Q: What does r2SCAN+rVV10 give for a shorted MIM capacitor with a wurtzite AlN(0001) dielectric and Pt(111) electrodes (8 cation planes thick, fcc Pt strained to fit the film, abrupt single-domain model, with 1/3 H added for each outermost cation at its top interface, polarized toward the top interface, at the interface that the polarization points toward) (remark: not checked against measurements; an electrode reconstructed)?
A: The furthest extent of the film's nitrogen beyond its last cation layer towards the electrode is -0.62 Å.